Relaxed structures from a DFT study of Be on Si's site at the Si core of the 90° Shockley partial in SiC (F-43m)

They can include metastable forms and reference structures, such as a clean host or a free molecule. Learned potentials proposed many of the starting structures, and made any amorphous part.

The defect in the dipole's cell (BeC288Si287), relaxed in r2SCAN:
576
Lattice="15.0888 -15.1411 0.0158 16.9147 15.1411 -0.0209 0 0 12.3218" pbc="T T T"
C 15.714 -12.927 0.013
Si 17.462 -12.283 0.017
C 12.055 -10.415 0.012
C 17.397 -10.397 0.01
Si 13.837 -9.777 0.011
C 8.443 -7.882 0.018
C 13.823 -7.883 0.006
C 20.928 -5.38 0.003
Si 22.701 -4.786 0.02
Si 6.613 -4.688 0.013
C 22.753 -2.9 0.021
C 27.847 -2.917 0.006
C 6.554 -2.783 0.011
Si 2.883 -2.195 0.016
C 2.629 -0.307 0.04
Si 0.817 0.322 0.008
Si 6.085 0.392 0.043
C 27.269 2.157 0.006
C 5.884 2.267 -0.003
Si 29.045 2.83 -0.005
C 18.149 4.733 -0.002
C 23.547 4.682 0.028
C 12.853 4.751 -0.003
Si 25.35 5.331 0.005
Si 14.617 5.368 -0.004
Si 19.946 5.354 0.003
C 9.341 7.239 -0.005
C 14.632 7.25 0.002
C 19.967 7.256 0.002
Si 11.105 7.849 0.016
Si 16.397 7.884 -0.002
Si 21.758 7.89 0.008
C 11.082 9.713 0.045
C 16.365 9.774 -0.005
C 21.739 9.797 -0.001
Si 12.828 10.353 0.004
Si 18.13 10.409 -0.006
C 18.037 12.3 -0.012
Si 14.473 12.907 -0.017
Si 23.541 2.756 0.064
Si 24.523 -2.324 0.169
C 25.057 -0.5 0.605
C 26.592 -0.494 1.316
Si 8.639 0.53 1.377
C 13.055 -12.936 1.548
C 20.032 -10.362 1.534
Si 16.506 -9.77 1.549
C 11.13 -7.887 1.548
C 16.492 -7.885 1.545
C 21.777 -7.88 1.538
Si 12.93 -7.252 1.547
Si 23.549 -7.294 1.547
Si 18.261 -7.249 1.543
C 12.965 -5.352 1.544
C 18.292 -5.369 1.54
Si 20.066 -4.752 1.542
Si 9.369 -4.671 1.516
Si 14.77 -4.728 1.541
C 20.149 -2.869 1.535
C 14.875 -2.838 1.54
C 9.407 -2.749 1.467
Si 16.689 -2.205 1.533
Si 11.309 -2.129 1.501
C 22.169 -0.382 1.486
C 11.584 -0.273 1.517
C 16.923 -0.319 1.518
Si 13.402 0.336 1.515
Si 18.75 0.31 1.493
Si 30.177 0.311 1.513
C 3.266 2.231 1.54
C 13.619 2.221 1.528
C 18.952 2.198 1.523
C 8.437 2.318 1.495
Si 15.403 2.845 1.529
Si 20.788 2.803 1.53
Si 4.983 2.914 1.529
Si 10.23 2.912 1.505
C 15.486 4.734 1.536
C 20.842 4.709 1.541
C 26.243 4.666 1.54
C 10.21 4.773 1.536
Si 6.698 5.407 1.51
Si 11.982 5.37 1.537
Si 17.267 5.365 1.536
C 17.288 7.258 1.539
Si 13.745 7.868 1.544
Si 19.07 7.89 1.54
C 13.714 9.747 1.547
C 19.044 9.789 1.537
Si 15.463 10.393 1.536
Si 20.825 10.432 1.538
C 15.374 12.28 1.524
Si 17.113 12.93 1.526
C 16.893 14.821 1.522
Si 14.816 -12.295 1.553
C 14.74 -10.406 1.55
Si 11.131 -9.804 1.553
Si 7.544 -7.234 1.56
C 23.543 -5.446 1.556
C 7.55 -5.3 1.551
Si 25.293 -4.839 1.623
C 3.836 -2.808 1.56
Si 21.923 -2.272 1.55
Si 26.966 -2.33 1.554
Si 5.624 -2.144 1.574
C 5.364 -0.25 1.623
Si 3.488 0.349 1.571
Si 26.268 2.727 1.552
Si 22.651 5.327 1.567
C 11.985 7.237 1.553
C 22.666 7.251 1.55
C 25.264 -2.996 1.713
C 24.382 2.107 1.655
Si 23.918 0.232 1.867
Si 8.594 -2.132 3.04
C 9.079 -0.289 2.965
C 19.54 -0.336 3.049
C 29.282 -0.336 3.013
Si 21.335 0.268 3.014
Si 27.403 0.264 2.964
C 7.578 4.81 3.049
C 15.718 -12.927 3.092
Si 17.465 -12.284 3.099
C 12.051 -10.423 3.09
C 17.396 -10.402 3.09
Si 13.835 -9.782 3.089
Si 19.149 -9.756 3.085
C 8.441 -7.886 3.098
C 13.824 -7.888 3.085
C 19.132 -7.886 3.083
Si 15.608 -7.255 3.084
Si 20.895 -7.271 3.08
Si 10.237 -7.234 3.086
C 15.645 -5.367 3.08
C 20.904 -5.415 3.082
C 10.257 -5.309 3.075
Si 22.67 -4.846 3.089
Si 12.079 -4.699 3.08
Si 17.43 -4.735 3.079
Si 6.652 -4.646 3.098
C 22.676 -3.019 3.086
C 27.85 -2.904 3.101
C 12.15 -2.801 3.077
C 17.533 -2.848 3.073
C 6.647 -2.673 3.101
Si 2.872 -2.198 3.093
Si 14.005 -2.193 3.074
Si 19.322 -2.224 3.072
C 2.633 -0.306 3.093
C 14.236 -0.307 3.073
Si 0.827 0.323 3.074
Si 16.069 0.323 3.062
Si 10.862 0.357 3.075
C 11.008 2.24 3.069
C 16.268 2.21 3.067
C 21.654 2.156 3.093
C 27.244 2.163 3.065
C 5.821 2.361 3.082
Si 18.074 2.838 3.066
Si 29.034 2.819 3.062
Si 12.783 2.854 3.071
Si 7.572 2.968 3.052
C 12.841 4.735 3.08
C 18.152 4.733 3.074
C 23.544 4.68 3.128
Si 25.351 5.326 3.087
Si 9.346 5.397 3.07
Si 14.613 5.361 3.077
Si 19.951 5.355 3.08
C 14.627 7.244 3.082
C 9.339 7.25 3.079
C 19.975 7.263 3.079
Si 11.108 7.845 3.099
Si 16.395 7.881 3.079
Si 21.769 7.902 3.086
C 11.092 9.698 3.127
C 16.361 9.77 3.076
C 21.762 9.827 3.079
Si 12.828 10.357 3.092
Si 18.126 10.406 3.075
C 18.031 12.296 3.067
Si 14.467 12.916 3.056
Si 6.007 0.515 3.24
Si 23.53 2.756 3.184
Si 24.357 -2.348 3.265
C 23.843 -0.514 3.73
Si 8.096 0.521 4.306
C 22.302 -0.502 4.4
C 26.735 -0.381 4.548
C 13.04 -12.939 4.624
Si 14.81 -12.301 4.631
C 14.735 -10.411 4.63
C 20.028 -10.36 4.636
Si 11.15 -9.782 4.631
Si 16.504 -9.773 4.63
C 11.14 -7.876 4.625
C 16.489 -7.888 4.625
C 21.777 -7.876 4.622
Si 18.258 -7.253 4.623
Si 23.548 -7.283 4.635
Si 7.543 -7.236 4.639
Si 12.935 -7.248 4.623
C 12.97 -5.352 4.616
C 18.287 -5.375 4.62
C 23.545 -5.428 4.642
C 7.549 -5.305 4.637
Si 20.06 -4.765 4.62
Si 9.366 -4.671 4.628
Si 14.773 -4.728 4.617
C 20.135 -2.892 4.616
C 3.81 -2.832 4.629
C 14.878 -2.839 4.609
C 9.401 -2.742 4.63
Si 21.906 -2.329 4.608
Si 26.961 -2.273 4.631
Si 11.297 -2.154 4.642
Si 16.69 -2.204 4.61
Si 5.577 -2.15 4.638
C 16.917 -0.318 4.601
Si 13.419 0.338 4.634
Si 18.728 0.314 4.591
Si 30.156 0.309 4.573
C 3.254 2.229 4.63
C 13.63 2.22 4.614
C 18.94 2.204 4.61
C 8.437 2.327 4.568
Si 15.415 2.845 4.61
Si 20.769 2.818 4.617
Si 26.339 2.806 4.638
Si 4.974 2.916 4.634
Si 10.197 2.908 4.603
C 15.489 4.734 4.617
C 20.835 4.719 4.625
C 26.279 4.71 4.623
C 10.213 4.771 4.609
Si 22.644 5.338 4.648
Si 6.696 5.408 4.601
Si 11.983 5.371 4.623
Si 17.27 5.363 4.616
C 11.986 7.237 4.636
C 17.288 7.255 4.618
C 22.663 7.257 4.631
Si 13.747 7.867 4.625
Si 19.068 7.884 4.62
C 13.717 9.742 4.626
C 19.037 9.779 4.615
Si 15.463 10.396 4.615
Si 20.815 10.419 4.617
C 15.373 12.286 4.603
Si 17.113 12.931 4.605
C 16.895 14.824 4.589
Si 25.302 -4.827 4.681
C 25.279 -2.974 4.738
C 5.165 -0.284 4.698
C 11.56 -0.268 4.682
Si 3.419 0.336 4.657
C 24.556 2.141 4.74
Si 24.988 0.258 4.953
C 7.819 -0.287 5.988
Si 21.508 0.259 6.043
Si 19.333 -2.22 6.146
Si 8.322 -2.144 6.106
C 14.29 -0.315 6.145
C 19.626 -0.337 6.093
C 29.365 -0.339 6.129
Si 16.086 0.323 6.14
Si 27.569 0.263 6.082
C 21.686 2.158 6.134
Si 18.074 2.842 6.15
Si 7.586 2.941 6.119
C 7.577 4.795 6.133
Si 9.345 5.391 6.149
C 18.034 12.298 6.149
Si 14.473 12.907 6.144
C 15.71 -12.927 6.175
Si 17.458 -12.284 6.18
C 12.055 -10.416 6.173
C 17.395 -10.397 6.172
Si 13.837 -9.778 6.172
Si 19.146 -9.74 6.169
C 8.443 -7.883 6.179
C 13.824 -7.884 6.166
C 19.137 -7.868 6.165
Si 15.608 -7.253 6.165
Si 20.906 -7.251 6.162
Si 10.242 -7.243 6.166
C 15.644 -5.363 6.16
C 20.927 -5.379 6.164
C 10.273 -5.331 6.154
Si 22.7 -4.785 6.18
Si 6.601 -4.698 6.176
Si 12.092 -4.716 6.158
Si 17.431 -4.732 6.159
C 22.753 -2.9 6.181
C 27.848 -2.916 6.168
C 6.526 -2.806 6.174
C 12.194 -2.826 6.151
C 17.535 -2.844 6.152
Si 2.877 -2.197 6.178
Si 14.032 -2.198 6.152
C 2.622 -0.308 6.205
Si 0.815 0.322 6.172
Si 6.048 0.362 6.199
C 16.274 2.211 6.151
C 27.269 2.157 6.167
C 5.874 2.257 6.155
C 11.069 2.348 6.152
Si 23.541 2.755 6.224
Si 29.045 2.829 6.157
Si 12.823 2.898 6.156
C 18.15 4.733 6.158
C 23.547 4.682 6.189
C 12.865 4.765 6.162
Si 25.35 5.33 6.166
Si 14.628 5.377 6.16
Si 19.947 5.353 6.164
C 9.339 7.244 6.156
C 14.636 7.255 6.164
C 19.965 7.253 6.163
Si 11.105 7.853 6.178
Si 16.4 7.887 6.159
Si 21.755 7.886 6.169
C 11.082 9.716 6.206
C 16.364 9.775 6.156
C 21.732 9.788 6.16
Si 12.829 10.355 6.165
Si 18.129 10.408 6.155
Si 24.523 -2.324 6.329
Si 10.914 0.501 6.29
C 25.057 -0.5 6.766
Si 8.823 0.509 7.343
C 26.592 -0.493 7.477
C 9.413 -2.733 7.614
C 22.168 -0.381 7.646
C 8.449 2.322 7.636
C 13.055 -12.936 7.711
Si 14.816 -12.295 7.716
C 14.739 -10.406 7.712
C 20.031 -10.367 7.697
Si 11.131 -9.805 7.714
Si 16.506 -9.77 7.711
C 11.131 -7.888 7.709
C 16.491 -7.884 7.706
C 21.775 -7.878 7.699
Si 12.931 -7.254 7.707
Si 23.547 -7.291 7.71
Si 7.545 -7.232 7.722
Si 18.261 -7.248 7.705
C 12.968 -5.357 7.703
C 18.291 -5.367 7.701
C 23.542 -5.444 7.717
C 7.552 -5.299 7.711
Si 20.066 -4.751 7.704
Si 9.371 -4.662 7.672
Si 14.772 -4.729 7.701
C 20.147 -2.867 7.696
C 3.829 -2.814 7.721
C 14.88 -2.838 7.697
Si 21.922 -2.272 7.711
Si 26.966 -2.329 7.715
Si 11.347 -2.15 7.681
Si 16.694 -2.203 7.692
Si 5.615 -2.148 7.738
C 11.76 -0.3 7.724
C 16.937 -0.317 7.674
Si 3.488 0.344 7.738
Si 13.503 0.326 7.705
Si 18.757 0.311 7.652
Si 30.178 0.312 7.677
C 3.263 2.228 7.702
C 13.647 2.219 7.693
C 18.957 2.2 7.684
Si 26.268 2.727 7.713
Si 15.422 2.849 7.696
Si 20.79 2.804 7.691
Si 4.984 2.904 7.687
Si 10.204 2.948 7.688
C 15.494 4.737 7.699
C 20.844 4.71 7.702
C 26.243 4.666 7.701
C 10.218 4.798 7.696
Si 22.652 5.328 7.728
Si 6.696 5.407 7.672
Si 11.989 5.381 7.702
Si 17.272 5.367 7.699
C 11.989 7.245 7.714
C 17.29 7.26 7.7
C 22.667 7.252 7.711
Si 13.748 7.873 7.706
Si 19.07 7.89 7.701
C 13.715 9.75 7.708
C 19.043 9.787 7.698
Si 15.464 10.395 7.697
Si 20.823 10.429 7.699
C 15.375 12.281 7.686
Si 17.114 12.93 7.688
C 16.896 14.822 7.688
Si 25.292 -4.838 7.784
C 5.344 -0.258 7.796
C 24.382 2.107 7.816
C 25.264 -2.994 7.874
Si 23.917 0.232 8.028
C 9.114 -0.276 9.063
Si 27.403 0.264 9.125
Si 19.15 -9.758 9.245
C 13.824 -7.887 9.247
C 19.132 -7.887 9.244
Si 15.607 -7.254 9.245
Si 20.896 -7.272 9.241
Si 10.238 -7.231 9.246
C 15.645 -5.365 9.242
C 20.903 -5.415 9.244
C 10.26 -5.304 9.232
Si 12.085 -4.703 9.242
Si 17.43 -4.733 9.241
C 22.675 -3.019 9.247
C 12.17 -2.815 9.243
C 17.532 -2.846 9.235
Si 14.025 -2.189 9.239
Si 19.322 -2.222 9.234
Si 8.615 -2.101 9.191
C 14.313 -0.31 9.249
C 19.541 -0.334 9.213
C 29.282 -0.336 9.175
Si 0.833 0.323 9.242
Si 16.104 0.322 9.234
Si 21.336 0.269 9.177
C 11.016 2.238 9.212
C 16.282 2.212 9.233
C 27.244 2.163 9.226
C 5.829 2.348 9.238
Si 18.081 2.84 9.23
Si 29.034 2.819 9.224
Si 12.788 2.852 9.231
Si 7.581 2.957 9.18
C 12.845 4.736 9.238
C 18.157 4.735 9.236
C 7.579 4.808 9.204
Si 25.351 5.328 9.248
Si 9.345 5.4 9.234
Si 14.616 5.362 9.239
Si 19.953 5.358 9.242
C 14.629 7.245 9.243
C 9.338 7.255 9.24
C 19.977 7.265 9.241
Si 16.396 7.882 9.24
Si 21.772 7.905 9.247
C 16.363 9.771 9.237
C 21.766 9.83 9.239
Si 18.127 10.407 9.236
C 18.033 12.298 9.23
Si 14.468 12.916 9.218
C 15.72 -12.927 9.256
Si 17.469 -12.286 9.26
C 12.051 -10.423 9.252
C 17.397 -10.402 9.252
Si 13.834 -9.782 9.25
C 8.442 -7.884 9.259
Si 22.67 -4.845 9.251
Si 6.657 -4.639 9.257
C 27.85 -2.903 9.263
C 6.653 -2.671 9.258
Si 2.876 -2.199 9.256
C 2.644 -0.306 9.267
Si 10.904 0.341 9.253
C 21.655 2.157 9.255
Si 23.53 2.757 9.345
C 23.544 4.682 9.29
Si 11.108 7.847 9.26
C 11.092 9.7 9.288
Si 12.828 10.358 9.254
Si 24.356 -2.348 9.426
Si 6.046 0.501 9.392
C 23.842 -0.513 9.891
Si 8.159 0.532 10.419
C 22.301 -0.502 10.562
C 26.734 -0.381 10.709
Si 30.156 0.309 10.734
C 8.437 2.336 10.71
C 13.041 -12.939 10.786
Si 14.811 -12.3 10.793
C 14.736 -10.41 10.792
C 20.033 -10.362 10.795
Si 11.149 -9.781 10.792
Si 16.504 -9.773 10.79
C 11.14 -7.873 10.785
C 16.489 -7.887 10.787
C 21.779 -7.879 10.783
Si 18.258 -7.253 10.783
Si 23.549 -7.284 10.797
Si 7.545 -7.231 10.8
Si 12.935 -7.246 10.786
C 12.971 -5.352 10.78
C 18.287 -5.375 10.782
C 23.545 -5.429 10.804
C 7.555 -5.298 10.796
Si 20.06 -4.765 10.781
Si 25.302 -4.827 10.843
Si 9.374 -4.66 10.785
Si 14.773 -4.727 10.781
C 20.134 -2.892 10.778
C 3.821 -2.827 10.791
C 14.882 -2.839 10.778
C 9.419 -2.733 10.783
Si 21.905 -2.328 10.769
Si 26.961 -2.273 10.792
Si 5.596 -2.15 10.797
Si 16.693 -2.202 10.777
Si 11.325 -2.118 10.802
C 11.626 -0.278 10.804
C 16.93 -0.318 10.778
Si 3.446 0.338 10.825
Si 13.423 0.326 10.778
Si 18.733 0.315 10.761
C 3.264 2.229 10.792
C 13.628 2.217 10.772
C 18.943 2.205 10.775
Si 15.409 2.843 10.772
Si 20.77 2.819 10.78
Si 26.339 2.807 10.799
Si 4.985 2.914 10.785
Si 10.207 2.884 10.768
C 15.489 4.733 10.777
C 20.837 4.72 10.787
C 26.279 4.711 10.784
C 10.212 4.764 10.761
Si 22.645 5.341 10.81
Si 6.702 5.403 10.757
Si 11.978 5.366 10.781
Si 17.269 5.364 10.777
C 11.986 7.235 10.795
C 17.289 7.256 10.779
C 22.665 7.26 10.792
Si 13.746 7.865 10.785
Si 19.07 7.887 10.78
C 13.718 9.741 10.787
C 19.041 9.783 10.776
Si 15.464 10.395 10.776
Si 20.821 10.423 10.777
C 15.373 12.286 10.764
Si 17.114 12.931 10.766
C 16.895 14.824 10.751
C 25.279 -2.974 10.899
C 5.216 -0.281 10.875
C 24.556 2.141 10.902
Si 24.987 0.258 11.114
C 8.011 -0.256 12.188
Si 21.508 0.259 12.207
Si 27.568 0.263 12.243
Si 19.148 -9.739 12.326
C 19.138 -7.868 12.324
Si 15.608 -7.253 12.327
Si 20.907 -7.252 12.322
Si 10.242 -7.24 12.327
C 15.644 -5.364 12.323
C 10.272 -5.328 12.315
Si 12.09 -4.708 12.32
Si 17.431 -4.733 12.321
C 12.191 -2.821 12.318
C 17.536 -2.845 12.317
Si 8.371 -2.151 12.273
Si 14.023 -2.194 12.318
Si 19.333 -2.22 12.31
C 14.269 -0.313 12.317
C 19.628 -0.338 12.26
C 29.363 -0.34 12.289
Si 16.07 0.321 12.309
Be 11.187 0.538 12.296
C 16.266 2.21 12.314
C 21.686 2.157 12.296
C 11.024 2.289 12.301
Si 18.069 2.841 12.312
Si 7.596 2.943 12.26
Si 12.773 2.872 12.306
C 7.583 4.791 12.295
Si 9.352 5.382 12.304
